Computed values

According to revPBE, Al2GaP3 (aluminum gallium phosphide) (space group Cc, #9) (remark: doubtful: it includes the strain energy of another functional's geometry) has an energy relative to the Imm2 ordering of -0.011 meV per atom.
At the DFT (PBEsol) level, ordered In0.4Ga0.4Al0.2N (space group I-4m2, #119) (remark: doubtful: it includes the strain energy of another functional's geometry) shows an energy relative to the Imm2 ordering of 2.705 meV per atom.
According to RPBE, In2AuSb3 (indium gold antimonide) (space group Cm, #8) (Cm site ordering) (remark: doubtful: it includes the strain energy of another functional's geometry) has an energy relative to the Imm2 ordering of -4.129 meV per atom.
At the DFT (PBEsol) level, TiVW2N2 (titanium vanadium tungsten nitride) (space group C222, #21) (remark: doubtful: it includes the strain energy of another functional's geometry) shows an energy relative to the Imm2 ordering of -3.525 meV per atom.
According to DFT (PBE), Al3P2As (space group Cc, #9) (remark: doubtful: it includes the strain energy of another functional's geometry) has an energy relative to the Imm2 ordering of -0.414 meV per atom.
According to r2SCAN+SOC, InGaAlP3 (space group C222) (remark: doubtful: it includes the strain energy of another functional's geometry) has an energy relative to the Imm2 ordering of 0.641 meV per atom.
At the DFT (PBEsol) level, NaLaZr2O6 (sodium lanthanum zirconium oxide) (space group Pmma, #51) (Pmma ordering, 33% unlike pairs) shows an energy relative to the Imm2 ordering of -26.25 meV per atom.
According to PBEsol+D3(BJ), Ga2AlN3 (gallium aluminum nitride) (space group Cm, #8) (remark: doubtful: it includes the strain energy of another functional's geometry) has an energy relative to the Imm2 ordering of 3.135 meV per atom.
At the DFT (PBEsol) level, In2AlAs3 (indium aluminum arsenide) (space group Cc, #9) (remark: doubtful: it includes the strain energy of another functional's geometry) shows an energy relative to the Imm2 ordering of -1.728 meV per atom.
According to SevenNet-0 (machine-learned potential), Ga3PAs2 (space group Cm, #8) has an energy relative to the Imm2 ordering of 1.387 meV per atom.
According to DFT (PBE), Pb3S2Se (space group Cmcm, #63) (remark: doubtful: the cells may differ in a second way, such as a distortion that only some of them made, so their differences needn't come from the stated change) has an energy relative to the Imm2 ordering of -0.670 meV per atom.
At the DFT (PBEsol) level, Ga3AsSb2 (space group Cm, #8) (Cm site ordering) shows an energy relative to the Imm2 ordering of 0.000 meV per atom.
According to DFT (PBE), CdZn2Se3 (cadmium zinc selenide) (space group Cm, #8) (Cm site ordering) has an energy relative to the Imm2 ordering of 8.318 meV per atom.
According to PBE0, Zn5S3SeTe (space group C222) (remark: doubtful: it includes the strain energy of another functional's geometry) has an energy relative to the Imm2 ordering of -1.763 meV per atom.
At the r2SCAN meta-GGA level, TiWTaC3 (titanium tungsten tantalum carbide) (space group C2/m, #12) (remark: doubtful: it includes the strain energy of another functional's geometry) shows an energy relative to the Imm2 ordering of 3.613 meV per atom.
At the DFT (PBE) level, GaAl2Sb3 (gallium aluminum antimonide) (space group Cm, #8) (Cm site ordering) shows an energy relative to the Imm2 ordering of -0.255 meV per atom.